Calculated properties

Task: estimate the r2SCAN+SOC + a Boltzmann size-effect model result for LaPd2Si2 (I4/mmm) (averaged over orientations, single crystal with fully diffuse surfaces) (remark: not checked against measurements; its bulk resistivity comes from a calculation that missed its lab check).
Answer: square-wire resistivity at 295 K (5 nm wide) 48.1 μΩ cm, square-wire resistivity at 295 K (10 nm wide) 34.3 μΩ cm, square-wire resistivity at 295 K (20 nm wide) 27.2 μΩ cm and square-wire resistivity at 295 K (50 nm wide) 23.1 μΩ cm

Q: What does r2SCAN + a Boltzmann size-effect model give for beta-zirconium monosilicide (monocrystalline with (101) top facet, current flow along [10$\bar{1}$], zero surface specularity) (remark: not checked against measurements; its bulk resistivity comes from a calculation that missed its lab check)?
A: The square-wire resistivity at 295 K (5 nm wide) is 46.9 μΩ cm, the square-wire resistivity at 295 K (10 nm wide) is 30.3 μΩ cm and the square-wire resistivity at 295 K (20 nm wide) is 21.5 μΩ cm.

Task: estimate the r2SCAN + a Boltzmann size-effect model result for Pd5ZnP (P4/mmm) ((110) top surface, current in that plane and perpendicular to [1-10], single crystal with fully diffuse surfaces) (remark: not checked against measurements; its bulk resistivity comes from a calculation that missed its lab check).
Answer: square-wire resistivity at 295 K (5 nm wide) 26.9 μΩ cm, square-wire resistivity at 295 K (10 nm wide) 19.2 μΩ cm and square-wire resistivity at 295 K (20 nm wide) 15.1 μΩ cm

Task: estimate the r2SCAN + a Boltzmann size-effect model result for Rh2Si (Pnma) ((111) top surface, current along [1-10], single crystal with fully diffuse surfaces) (remark: not checked against measurements; its bulk resistivity comes from a calculation that missed its lab check).
Answer: square-wire resistivity at 295 K (5 nm wide) 91.9 μΩ cm, square-wire resistivity at 295 K (10 nm wide) 76.1 μΩ cm and square-wire resistivity at 295 K (20 nm wide) 68.5 μΩ cm

Q: What does PBEsol + a Boltzmann size-effect model give for Rh$_2$YSi$_2$ (I4/mmm) (orientation-averaged, single crystal, diffuse surface scattering (p = 0)) (remark: not checked against measurements; its bulk resistivity comes from a calculation that missed its lab check)?
A: The square-wire resistivity at 295 K (5 nm wide) is 53.6 μΩ cm, the square-wire resistivity at 295 K (10 nm wide) is 36.3 μΩ cm, the square-wire resistivity at 295 K (20 nm wide) is 27.4 μΩ cm and the square-wire resistivity at 295 K (50 nm wide) is 22.1 μΩ cm.

Task: estimate the r2SCAN + a Boltzmann size-effect model result for Li2PtGa (F-43m) ((111) top surface, current along [10-1], single crystal with fully diffuse surfaces) (remark: not checked against measurements; its bulk resistivity comes from a calculation that missed its lab check).
Answer: square-wire resistivity at 295 K (5 nm wide) 24.7 μΩ cm, square-wire resistivity at 295 K (10 nm wide) 16.6 μΩ cm and square-wire resistivity at 295 K (20 nm wide) 12.4 μΩ cm

Task: estimate the r2SCAN + a Boltzmann size-effect model result for Pt$_7$Li (Fm$\bar{3}$m) (monocrystalline with (111) top facet, current flow in the plane of that facet and normal to [10$\bar{1}$], zero surface specularity) (remark: not checked against measurements; its bulk resistivity comes from a calculation that missed its lab check).
Answer: square-wire resistivity at 295 K (5 nm wide) 22.4 μΩ cm, square-wire resistivity at 295 K (10 nm wide) 16.5 μΩ cm and square-wire resistivity at 295 K (20 nm wide) 13.6 μΩ cm

Task: estimate the RPBE + a Boltzmann size-effect model result for AlB2-type NbB2 (P6/mmm) (averaged over orientations, single crystal with fully diffuse surfaces) (remark: not checked against measurements; its bulk resistivity comes from a calculation that missed its lab check).
Answer: square-wire resistivity at 295 K (5 nm wide) 21.9 μΩ cm, square-wire resistivity at 295 K (10 nm wide) 15.7 μΩ cm, square-wire resistivity at 295 K (20 nm wide) 12.6 μΩ cm and square-wire resistivity at 295 K (50 nm wide) 10.9 μΩ cm

Task: estimate the r2SCAN + a Boltzmann size-effect model result for D022 Al3Nb (I4/mmm) ((110) top surface, current along [1-11], single crystal with fully diffuse surfaces, D022 structure) (remark: not checked against measurements; its bulk resistivity comes from a calculation that missed its lab check).
Answer: square-wire resistivity at 295 K (5 nm wide) 170 μΩ cm, square-wire resistivity at 295 K (10 nm wide) 101 μΩ cm and square-wire resistivity at 295 K (20 nm wide) 64.0 μΩ cm

Q: What does RPBE + a Boltzmann size-effect model give for FeB-type hafnium monosilicide (orientation-averaged, single crystal, diffuse surface scattering (p = 0)) (remark: not checked against measurements; its bulk resistivity comes from a calculation that missed its lab check)?
A: The square-wire resistivity at 295 K (5 nm wide) is 82.3 μΩ cm, the square-wire resistivity at 295 K (10 nm wide) is 51.3 μΩ cm, the square-wire resistivity at 295 K (20 nm wide) is 35.5 μΩ cm and the square-wire resistivity at 295 K (50 nm wide) is 26.0 μΩ cm.

Q: What does r2SCAN + a Boltzmann size-effect model give for Pt2CdZn (P4/mmm) ((101) top surface, current along [010], single crystal with fully diffuse surfaces) (remark: not checked against measurements; its bulk resistivity comes from a calculation that missed its lab check)?
A: The square-wire resistivity at 295 K (5 nm wide) is 36.3 μΩ cm, the square-wire resistivity at 295 K (10 nm wide) is 20.3 μΩ cm and the square-wire resistivity at 295 K (20 nm wide) is 12.1 μΩ cm.

Q: What does r2SCAN+SOC + a Boltzmann size-effect model give for alpha-tungsten carbide (orientation-averaged, single crystal, diffuse surface scattering (p = 0)) (remark: not checked against measurements; its bulk resistivity comes from a calculation that missed its lab check)?
A: The square-wire resistivity at 295 K (5 nm wide) is 78.9 μΩ cm, the square-wire resistivity at 295 K (10 nm wide) is 47.4 μΩ cm, the square-wire resistivity at 295 K (20 nm wide) is 31.2 μΩ cm and the square-wire resistivity at 295 K (50 nm wide) is 21.3 μΩ cm.

Task: estimate the PBEsol + a Boltzmann size-effect model result for Nb2SnC MAX phase (P63/mmc) (averaged over orientations, single crystal with fully diffuse surfaces) (remark: not checked against measurements; its bulk resistivity comes from a calculation that missed its lab check).
Answer: square-wire resistivity at 295 K (5 nm wide) 40.4 μΩ cm, square-wire resistivity at 295 K (10 nm wide) 28.1 μΩ cm, square-wire resistivity at 295 K (20 nm wide) 21.9 μΩ cm and square-wire resistivity at 295 K (50 nm wide) 18.4 μΩ cm

Task: estimate the r2SCAN + a Boltzmann size-effect model result for Ni$_3$Mo (Pmmn) (top surface (111), transport along [10$\bar{1}$], monocrystalline, completely diffuse boundary scattering, cell chosen with a < b) (remark: not checked against measurements; its bulk resistivity comes from a calculation that missed its lab check).
Answer: square-wire resistivity at 295 K (5 nm wide) 121 μΩ cm, square-wire resistivity at 295 K (10 nm wide) 84.8 μΩ cm and square-wire resistivity at 295 K (20 nm wide) 66.9 μΩ cm

Q: What does PBEsol + a Boltzmann size-effect model give for L1₂-ordered AgPt$_3$ (orientation-averaged, single crystal, diffuse surface scattering (p = 0)) (remark: not checked against measurements; its bulk resistivity comes from a calculation that missed its lab check)?
A: The square-wire resistivity at 295 K (5 nm wide) is 22.1 μΩ cm, the square-wire resistivity at 295 K (10 nm wide) is 15.0 μΩ cm, the square-wire resistivity at 295 K (20 nm wide) is 11.3 μΩ cm and the square-wire resistivity at 295 K (50 nm wide) is 8.99 μΩ cm.

Task: estimate the r2SCAN + a Boltzmann size-effect model result for L10 TiGa (P4/mmm) ((100) top surface, current along [010], single crystal with fully diffuse surfaces) (remark: not checked against measurements; its bulk resistivity comes from a calculation that missed its lab check).
Answer: square-wire resistivity at 295 K (5 nm wide) 21.4 μΩ cm, square-wire resistivity at 295 K (10 nm wide) 16.7 μΩ cm and square-wire resistivity at 295 K (20 nm wide) 14.3 μΩ cm